Computed values

Crystal & Method & Remark & Energy of Cu in the substitutional position above its ground-state configuration there [eV] & Energy of the Cu–vacancy complex on Ru sites above the most stable Cu configuration there [eV] \\
\hline
boundary diffusion of Cu in hcp Ru along the (10-11)[1-210] symmetric tilt boundary & DFT (PBEsol) & the same calculation in r2SCAN missed its lab check & 0.00 & 2.14 \\